{"compound": "θ-Ga2Cu", "space_group": "No. 123", "method": "r2SCAN meta-GGA", "electrical resistivity at 300 K [uOhm cm]": 7.3}
{"compound": "AlZnLi4", "space_group": "No. 156", "method": "GGA-PBEsol", "electrical resistivity at 300 K [uOhm cm]": 14.1}
{"compound": "AgPtLi4", "space_group": "No. 164", "method": "r2SCAN meta-GGA", "electrical resistivity at 300 K [uOhm cm]": 10.9}
{"compound": "NbPbSe2", "space_group": "No. 194", "method": "GGA-PBEsol", "electrical resistivity at 300 K [uOhm cm]": 37.1}